crystal & symmetry & theory & result \\
\hline
TiHfS4 & P-4m2, tetragonal & r2SCAN & calculated band gap 0.52 eV \\
BiKO2 & P63/mmc, hexagonal & SevenNet-l3i5 (machine-learned potential) & formation energy -1.07 eV/atom \\